r2SCAN meta-GGA gives a Ga atom (neighbours O at 1.83, 1.83, 1.86 and 1.88 Å; nearest metal Ga at 2.87 Å; 3.99 Å from the defect) at interstitial H (charge 0; as a hydroxyl; nearest metals Ga at 2.1 Å, Ga at 2.5 Å, Ga at 2.6 Å, Ga at 3.0 Å and Ga at 3.0 Å) in Ga2O3 in the amorphous phase (remark: not checked against measurements; a learned potential made the glass; it may ionize in a larger cell; this method's Ga and In couplings were 30 to 70% too small in two measured radicals; the isotropic part lacks core polarization; this form is never the stable one in HSE06) a ⁶⁹Ga isotropic HFC constant of 97.0 MHz, a gallium-69 principal hyperfine value of least magnitude of 95.0 MHz, a principal ⁶⁹Ga HFCC (middle in magnitude) of 95.0 MHz and a principal ⁶⁹Ga hyperfine coupling constant of largest magnitude of 101 MHz.

LAK on r2SCAN geometries gives a Ga atom (neighbours O at 1.84, 1.86 and 1.97 Å; nearest metal Zn at 3.02 Å; 1.81 Å from the defect) with the most spin in its sphere at an O vacancy (charge +1; the missing O was bonded to 2 Ga and 1 Zn; nearest metals Ga at 1.8 Å, Zn at 2.0 Å, Ga at 2.7 Å, Ga at 3.2 Å and Ga at 3.7 Å) in amorphous Ga-Zn oxide (Ga:Zn = 5:1) (remark: not checked against measurements; a learned potential made the glass; the isotropic part lacks core polarization; this form is never the stable one in HSE06) a ⁶⁹Ga isotropic HFC constant of 2644 MHz, a gallium-69 principal hyperfine value of least magnitude of 2573 MHz, a principal ⁶⁹Ga HFCC (middle in magnitude) of 2576 MHz and a principal ⁶⁹Ga hyperfine coupling constant of largest magnitude of 2785 MHz.

HSE06 on r2SCAN geometries predicts that a Ga atom (neighbours O at 1.85, 1.85, 1.86 and 1.88 Å; nearest metal Zn at 3.01 Å; 3.12 Å from the defect) at interstitial H (charge 0; as H on metal; nearest metals Zn at 1.7 Å, Zn at 1.9 Å, Ga at 3.1 Å, Zn at 3.4 Å and Ga at 3.6 Å) in Ga-Zn-O in the amorphous phase (Ga:Zn at. ratio 1:1) (remark: a learned potential made the glass; the structure isn't a minimum in HSE06; this method's Ga and In couplings were 30 to 70% too small in two measured radicals; the isotropic part lacks core polarization; this form is never the stable one in HSE06) has a ⁶⁹Ga isotropic HFC constant of -46.0 MHz, a gallium-69 principal hyperfine value of least magnitude of -44.6 MHz, a principal ⁶⁹Ga HFCC (middle in magnitude) of -46.6 MHz and a principal ⁶⁹Ga hyperfine coupling constant of largest magnitude of -46.8 MHz.

r2SCAN meta-GGA predicts that a Ga atom (neighbours O at 1.82, 1.86 and 1.87 Å; nearest metal Ga at 2.80 Å; 1.78 Å from the defect) at an O vacancy holding one H (charge 0; as H on metal; the missing O was bonded to 2 Ga and 1 Zn; nearest metals Ga at 1.6 Å, Ga at 1.8 Å, Zn at 2.1 Å, Ga at 3.2 Å and Ga at 3.3 Å) in Ga-Zn-O in the amorphous phase (Ga:Zn at. ratio 2:1) (remark: not checked against measurements; a learned potential made the glass; this method's Ga and In couplings were 30 to 70% too small in two measured radicals; the isotropic part lacks core polarization; this form is never the stable one in HSE06) has a ⁶⁹Ga isotropic HFC constant of 800 MHz, a gallium-69 principal hyperfine value of least magnitude of 747 MHz, a principal ⁶⁹Ga HFCC (middle in magnitude) of 749 MHz and a principal ⁶⁹Ga hyperfine coupling constant of largest magnitude of 903 MHz.

r2SCAN meta-GGA predicts that a Ga atom (neighbours O at 1.80, 1.82, 1.91 and 1.92 Å; nearest metal In at 3.10 Å; 4.67 Å from the defect) at an O vacancy (charge +1; the missing O was bonded to 1 In, 1 Ga and 2 Zn; nearest metals In at 1.9 Å, Zn at 2.3 Å, Zn at 2.4 Å, Ga at 2.7 Å and Zn at 3.6 Å) in amorphous InGaZnO4 of low density (5.24 g/cm³) (remark: not checked against measurements; a learned potential made the glass; this method's Ga and In couplings were 30 to 70% too small in two measured radicals; the isotropic part lacks core polarization; this form is never the stable one in HSE06) has a ⁶⁹Ga isotropic HFC constant of 93.3 MHz, a gallium-69 principal hyperfine value of least magnitude of 90.1 MHz, a principal ⁶⁹Ga HFCC (middle in magnitude) of 90.6 MHz and a principal ⁶⁹Ga hyperfine coupling constant of largest magnitude of 99.3 MHz.

LAK on r2SCAN geometries predicts that a Ga atom (neighbours O at 1.78, 1.80 and 1.85 Å; nearest metal In at 3.04 Å; 2.18 Å from the defect) at an O vacancy (charge +1; the missing O was bonded to 3 In and 1 Ga; nearest metals In at 1.9 Å, Ga at 2.2 Å, In at 2.7 Å, In at 3.4 Å and In at 3.6 Å) in amorphous In-Ga-Zn oxide (In:Ga:Zn = 2:1:1) (remark: not checked against measurements; a learned potential made the glass; the isotropic part lacks core polarization; this form is never the stable one in HSE06) has a ⁶⁹Ga isotropic HFC constant of 549 MHz, a gallium-69 principal hyperfine value of least magnitude of 502 MHz, a principal ⁶⁹Ga HFCC (middle in magnitude) of 503 MHz and a principal ⁶⁹Ga hyperfine coupling constant of largest magnitude of 642 MHz.

LAK on r2SCAN geometries predicts that a Ga atom (neighbours O at 1.82, 1.85, 1.88 and 1.94 Å; nearest metal Ga at 2.94 Å; 4.19 Å from the defect) at interstitial H (charge 0; as H on metal; nearest metals Ga at 1.9 Å, Ga at 2.5 Å, In at 2.7 Å, Ga at 2.7 Å and In at 2.7 Å) in In-Ga-O in the amorphous phase (In:Ga at. ratio 1:1) (remark: a learned potential made the glass; the isotropic part lacks core polarization; this form is never the stable one in HSE06) has a ⁶⁹Ga isotropic HFC constant of 46.6 MHz, a gallium-69 principal hyperfine value of least magnitude of 43.2 MHz, a principal ⁶⁹Ga HFCC (middle in magnitude) of 43.4 MHz and a principal ⁶⁹Ga hyperfine coupling constant of largest magnitude of 53.1 MHz.

LAK on r2SCAN geometries predicts that a Ga atom (neighbours O at 1.85, 1.86 and 1.86 Å; nearest metal In at 2.89 Å; 1.96 Å from the defect) with the most spin in its sphere at an O vacancy holding one H (charge 0; as H on metal; the missing O was bonded to 1 In, 2 Ga and 1 Zn; nearest metals In at 1.8 Å, Ga at 2.0 Å, Zn at 2.2 Å, Ga at 2.5 Å and Ga at 3.5 Å) in amorphous In-Ga-Zn-O (In:Ga:Zn = 3:2:1) (remark: not checked against measurements; a learned potential made the glass; it may ionize in a larger cell; the isotropic part lacks core polarization; this form is never the stable one in HSE06) has a ⁶⁹Ga isotropic HFC constant of 1294 MHz, a gallium-69 principal hyperfine value of least magnitude of 1237 MHz, a principal ⁶⁹Ga HFCC (middle in magnitude) of 1238 MHz and a principal ⁶⁹Ga hyperfine coupling constant of largest magnitude of 1407 MHz.

r2SCAN meta-GGA predicts that a Ga atom (neighbours O at 1.81, 1.86, 2.09 and 2.10 Å; nearest metal Zn at 2.92 Å; 1.85 Å from the defect) with the most spin in its sphere at an O vacancy (charge +1; the missing O was bonded to 2 In, 1 Ga and 1 Zn; nearest metals Ga at 1.8 Å, In at 2.3 Å, In at 2.4 Å, Zn at 2.5 Å and Ga at 3.2 Å) in amorphous In-Ga-Zn-O (In:Ga:Zn = 2:1:3) (remark: not checked against measurements; a learned potential made the glass; it may ionize in a larger cell; this method's Ga and In couplings were 30 to 70% too small in two measured radicals; the isotropic part lacks core polarization; this form is never the stable one in HSE06) has a ⁶⁹Ga isotropic HFC constant of 1007 MHz, a gallium-69 principal hyperfine value of least magnitude of 970 MHz, a principal ⁶⁹Ga HFCC (middle in magnitude) of 974 MHz and a principal ⁶⁹Ga hyperfine coupling constant of largest magnitude of 1077 MHz.

HSE06 on r2SCAN geometries predicts that a Ga atom (neighbours O at 1.86, 1.86, 1.89 and 1.98 Å; nearest metal Ga at 2.98 Å; 2.1 Å from the defect) at an O vacancy (charge +1; the missing O was bonded to 1 In and 2 Ga; nearest metals In at 2.1 Å, Ga at 2.1 Å, Ga at 2.8 Å, Ga at 3.2 Å and Ga at 3.3 Å) in amorphous In-Ga-Zn oxide (In:Ga:Zn = 1:3:2) (remark: not checked against measurements; a learned potential made the glass; it may ionize in a larger cell; this method's Ga and In couplings were 30 to 70% too small in two measured radicals; the isotropic part lacks core polarization; this form is never the stable one in HSE06) has a ⁶⁹Ga isotropic HFC constant of 203 MHz, a gallium-69 principal hyperfine value of least magnitude of 194 MHz, a principal ⁶⁹Ga HFCC (middle in magnitude) of 194 MHz and a principal ⁶⁹Ga hyperfine coupling constant of largest magnitude of 222 MHz.

r2SCAN meta-GGA gives a Ga atom (neighbours O at 1.81, 1.83 and 1.88 Å; nearest metal Zn at 2.96 Å; 2.09 Å from the defect) with the most spin in its sphere at interstitial H (charge 0; as a hydroxyl; nearest metals Ga at 2.1 Å, Ga at 2.4 Å, Zn at 2.4 Å, Ga at 2.6 Å and Ga at 3.3 Å) in amorphous In-Ga-Zn-O (In:Ga:Zn = 1:4:1) (remark: not checked against measurements; a learned potential made the glass; it may ionize in a larger cell; this method's Ga and In couplings were 30 to 70% too small in two measured radicals; the isotropic part lacks core polarization; this form is never the stable one in HSE06) a ⁶⁹Ga isotropic HFC constant of 2059 MHz, a gallium-69 principal hyperfine value of least magnitude of 1983 MHz, a principal ⁶⁹Ga HFCC (middle in magnitude) of 1987 MHz and a principal ⁶⁹Ga hyperfine coupling constant of largest magnitude of 2207 MHz.

r2SCAN meta-GGA gives a Ga atom (neighbours O at 1.82, 1.83 and 1.88 Å; nearest metal Ga at 2.98 Å; 2.65 Å from the defect) with the most spin in its sphere at an O vacancy holding one H (charge 0; as H on metal; the missing O was bonded to 3 In and 1 Ga; nearest metals In at 2.1 Å, In at 2.4 Å, Ga at 2.6 Å, In at 3.0 Å and In at 3.0 Å) in amorphous In-Ga-Zn-O (In:Ga:Zn = 4:1:1) (remark: not checked against measurements; a learned potential made the glass; this method's Ga and In couplings were 30 to 70% too small in two measured radicals; the isotropic part lacks core polarization; this form is never the stable one in HSE06) a ⁶⁹Ga isotropic HFC constant of 1815 MHz, a gallium-69 principal hyperfine value of least magnitude of 1739 MHz, a principal ⁶⁹Ga HFCC (middle in magnitude) of 1741 MHz and a principal ⁶⁹Ga hyperfine coupling constant of largest magnitude of 1966 MHz.

HSE06 on r2SCAN geometries predicts that a Ga atom (neighbours O at 1.82, 1.83, 1.84 and 1.88 Å; nearest metal Ga at 3.03 Å; 3.05 Å from the defect) at interstitial H (charge 0; as H on metal; nearest metals Ga at 2.1 Å, Ga at 2.1 Å, Ga at 2.6 Å, Ga at 3.0 Å and Ga at 3.1 Å) in In-Ga-O in the amorphous phase (In:Ga at. ratio 1:5) (remark: a learned potential made the glass; this method's Ga and In couplings were 30 to 70% too small in two measured radicals; the isotropic part lacks core polarization; this form is never the stable one in HSE06) has a ⁶⁹Ga isotropic HFC constant of -15.7 MHz, a gallium-69 principal hyperfine value of least magnitude of -14.5 MHz, a principal ⁶⁹Ga HFCC (middle in magnitude) of -16.1 MHz and a principal ⁶⁹Ga hyperfine coupling constant of largest magnitude of -16.6 MHz.

HSE06 on r2SCAN geometries predicts that a Ga atom (neighbours O at 1.81, 1.84 and 1.86 Å; nearest metal Zn at 2.86 Å; 3.18 Å from the defect) with the most spin in its sphere at an O vacancy holding one H (charge 0; as H on metal; the missing O was bonded to 1 In, 1 Ga and 1 Zn; nearest metals Ga at 1.8 Å, In at 2.1 Å, Zn at 2.5 Å, Ga at 2.9 Å and Zn at 3.1 Å) in amorphous In-Ga-Zn oxide (In:Ga:Zn = 1:2:1) (remark: not checked against measurements; a learned potential made the glass; it may ionize in a larger cell; this method's Ga and In couplings were 30 to 70% too small in two measured radicals; the isotropic part lacks core polarization; this form is never the stable one in HSE06) has a ⁶⁹Ga isotropic HFC constant of 1061 MHz, a gallium-69 principal hyperfine value of least magnitude of 1003 MHz, a principal ⁶⁹Ga HFCC (middle in magnitude) of 1007 MHz and a principal ⁶⁹Ga hyperfine coupling constant of largest magnitude of 1173 MHz.

r2SCAN meta-GGA predicts that a Ga atom (neighbours O at 1.82, 1.83, 1.90 and 1.91 Å; nearest metal Zn at 2.70 Å; 5.14 Å from the defect) at an O vacancy (charge +1; the missing O was bonded to 1 In and 2 Zn; nearest metals In at 2.0 Å, Zn at 2.5 Å, Zn at 2.9 Å, Zn at 2.9 Å and Zn at 3.0 Å) in amorphous In-Ga-Zn oxide (In:Ga:Zn = 1:3:6) (remark: not checked against measurements; a learned potential made the glass; it may ionize in a larger cell; this method's Ga and In couplings were 30 to 70% too small in two measured radicals; the isotropic part lacks core polarization; this form is never the stable one in HSE06) has a ⁶⁹Ga isotropic HFC constant of 52.8 MHz, a gallium-69 principal hyperfine value of least magnitude of 50.7 MHz, a principal ⁶⁹Ga HFCC (middle in magnitude) of 51.2 MHz and a principal ⁶⁹Ga hyperfine coupling constant of largest magnitude of 56.7 MHz.

HSE06 on r2SCAN geometries gives a Ga atom (neighbours O at 1.79, 1.84, 1.86 and 1.94 Å; nearest metal Ga at 2.83 Å; 4.41 Å from the defect) at an O vacancy (charge +1; the missing O was bonded to 2 In and 2 Ga; nearest metals Ga at 1.7 Å, In at 2.0 Å, In at 2.4 Å, Ga at 2.5 Å and Ga at 3.4 Å) in In-Ga-O in the amorphous phase (In:Ga at. ratio 1:2) (remark: not checked against measurements; a learned potential made the glass; this method's Ga and In couplings were 30 to 70% too small in two measured radicals; the isotropic part lacks core polarization; this form is never the stable one in HSE06) a ⁶⁹Ga isotropic HFC constant of 52.6 MHz, a gallium-69 principal hyperfine value of least magnitude of 50.3 MHz, a principal ⁶⁹Ga HFCC (middle in magnitude) of 50.3 MHz and a principal ⁶⁹Ga hyperfine coupling constant of largest magnitude of 57.2 MHz.

LAK on r2SCAN geometries gives a Ga atom (neighbours O at 1.81, 1.86, 1.88 and 1.91 Å; nearest metal Zn at 2.84 Å; 4.48 Å from the defect) at an O vacancy (charge +1; the missing O was bonded to 2 Ga and 1 Zn; nearest metals Ga at 1.7 Å, Zn at 1.9 Å, Zn at 2.5 Å, Ga at 3.2 Å and Zn at 3.6 Å) in Ga-Zn-O in the amorphous phase (Ga:Zn at. ratio 1:2) (remark: not checked against measurements; a learned potential made the glass; the isotropic part lacks core polarization; this form is never the stable one in HSE06) a ⁶⁹Ga isotropic HFC constant of 36.7 MHz, a gallium-69 principal hyperfine value of least magnitude of 34.9 MHz, a principal ⁶⁹Ga HFCC (middle in magnitude) of 35.3 MHz and a principal ⁶⁹Ga hyperfine coupling constant of largest magnitude of 40.0 MHz.

HSE06 on r2SCAN geometries predicts that the metal with the most spin at an O vacancy (charge +1) in amorphous In-Ga-Zn oxide (In:Ga:Zn = 1:1:2) (remark: not checked against measurements; a learned potential made the glass; this method's Ga and In couplings were 30 to 70% too small in two measured radicals; the isotropic part lacks core polarization; such forms are almost never the stable ones; some sites may ionize in a larger cell; some sites aren't minima in HSE06) has an isotropic ⁶⁹Ga hyperfine coupling (mean over 17 sites where that is Ga) of 1359 MHz, an isotropic ⁶⁹Ga hyperfine coupling (lowest of 17 sites where that is Ga) of 743 MHz, an isotropic ⁶⁹Ga hyperfine coupling (highest of 17 sites where that is Ga) of 2078 MHz and a scatter (1σ) of the isotropic ⁶⁹Ga hyperfine coupling (over 17 sites where that is Ga) of 420 MHz.